Simulation summary

HSE06 gives N on O's site in amorphous InGaZnO4 (at an O site originally bonded to In at 2.05 Å, In at 2.06 Å, In at 2.12 Å) (remark: a learned potential made the glass; not checked against measurements, and a related check on crystals missed; a single hole may be bound too weakly; one site in one model; includes a lasting rearrangement of the glass) a U_eff of 0.57 eV.